Calculated properties

HSE06 + SOC gives the Al₀.₅Ga₀.₅Sb/GaSb heterojunction, pseudomorphic on GaSb(110) an electron barrier from Al₀.₅Ga₀.₅Sb into GaSb of -0.352 eV, a hole barrier from Al₀.₅Ga₀.₅Sb into GaSb of -0.207 eV, a computed bandgap of Al₀.₅Ga₀.₅Sb of 1.15 eV and a computed bandgap of GaSb of 0.593 eV.
r²SCAN+rVV10 predicts that Rh(001)/In₂O₃(0001) (corundum type) has an interfacial separation of 1.96 Å.